First-principles data

Crystal & Space group & Theory & ΔHf [eV atom⁻¹] \\
\hline
BeMgZn2S4 & P-42m & BEEF-vdW & -1.06 \\
Hf-Cu-Al compound HfCuAl & P4/nmm & PBEsol & -0.26 \\